Formula & Case & Functional & Remark & Free-energy increase ΔG at 25 °C between the two states identified by ωB97M-V as setting the barrier [kJ mol⁻¹] \\
\hline
aqueous cleavage of the Si-N bond of SiCl(OH)2-NHSiH3 (a cluster model of nitride with leftover Cl) by F⁻ & 3 added explicit waters, c(etchant) = 1 mol/L, along the associative path & B3LYP-D4/C-PCM & this method missed its lab check; ωB97M-V's Si-N barriers are far below those from measured etch rates & 68.8 \\
HF-induced splitting of Si(OH)3-OSi(OH)3 (SiO2 model cluster) at its Si–O bond under aqueous conditions & 6 added explicit waters, c(etchant) = 1 mol/L, along the associative path & B3LYP-D4/C-PCM & this method missed its lab check & 34.0 \\
H3PO4-induced B–O bond rupture in aqueous solution for the borosilicate glass model B(OH)2-OSi(OH)3 & 1 additional explicit water molecule(s), etchant 1 mol/L, associative pathway & B3LYP-D4/C-PCM & this method missed its lab check & 39.2 \\
oxidation of the Ge–H bond in GeH3-H by ClO⁻ in water & etchant conc. 1 M, single-step oxidation, 3 added explicit H₂O & B3LYP-D4/C-PCM & this method missed its lab check; B3LYP-D4 and ωB97M-V disagree, so the saddle may be misplaced; only the oxidant's O transfer was searched, and its Cl transfer may be much faster; ωB97M-V's barriers for Ge and SiGe are far above those from measured etch rates & 96.4 \\
aqueous cleavage of the Si-C bond of SiF3-CF3 (a cluster model of a low-k film, as made or after a plasma) by HF & 3 added explicit waters, c(etchant) = 1 mol/L, along the associative path & B3LYP-D4/C-PCM & this method missed its lab check & 126.5 \\
splitting in aqueous solution, by the F⁻ anion with the NH4⁺ cation, of the Si–N bond in the Si(OH)F2-NHSiH3 cluster used to model silicon nitride & with 3 extra water molecules treated explicitly, 1 mol L⁻¹ preassembled etchant, via an associative pathway & B3LYP-D4/C-PCM & this method missed its lab check; ωB97M-V's Si-N barriers are far below those from measured etch rates & 41.5 \\
titanium–oxygen bond rupture by H2O2 in water, with the oxygen–oxygen bond preserved, for the Ti(OH)3–OSi(OH)3 cluster representing titanium silicate & explicit solvation by 3 further H2O, 1 mol dm⁻³ etchant, mechanism in which the metal first coordinates the new ligand & B3LYP-D4/C-PCM & this method missed its lab check; the metal has fewer neighbors than in many solids, so may react far more easily than its film; the metal may hold too few waters; ωB97M-V's barriers on metals are below measured ones; forms with a further bridge, which can be much lower, were left out & 45.5 \\
HF-induced splitting of Ga(NH2)2(NH3)-NHGa(NH2)2(NH3) (GaN model cluster) at its Ga–N bond under aqueous conditions & explicit solvation by 3 further H2O, 1 mol dm⁻³ etchant, mechanism in which the metal first coordinates the new ligand & B3LYP-D4/C-PCM & this method missed its lab check; the metal has fewer neighbors than in many solids, so may react far more easily than its film; the metal may hold too few waters; ωB97M-V's barriers on metals are below measured ones; forms with a further bridge, which can be much lower, were left out & 73.6 \\
aqueous acid attack by H3O⁺ on cluster-modeled SiGe (Ge(SiH3)3-OH) with hydrolytic Ge-O bond rupture & 3 added explicit waters, c(etchant) = 1 mol/L, along the associative path & B3LYP-D4/C-PCM & this method missed its lab check & 35.8 \\
water-induced Si–Si bond scission in the SiH(SiH3)2-SiH3 cluster model of silicon in aqueous solution & direct mechanism in pure water, no adduct, 4 extra explicit H2O & B3LYP-D4/C-PCM & this method missed its lab check & 160.7 \\
aqueous cleavage of the Si-Si bond of SiH-Si at a corner of a ten-atom cage cut from silicon and capped with H, as on a (111) face (a cluster model of silicon) by water (helped by NH3) & adduct-free direct pathway, 1 M etchant, 3 added explicit waters & B3LYP-D4/C-PCM & this method missed its lab check & 89.1 \\
aqueous reaction Si(OH)2F-NHSiH3 + HF + H3PO4 (Si–N cleavage, silicon nitride cluster model) & with 3 extra water molecules treated explicitly, 1 mol L⁻¹ preassembled etchant, via an associative pathway & B3LYP-D4/C-PCM & this method missed its lab check; ωB97M-V's Si-N barriers are far below those from measured etch rates & 43.0 \\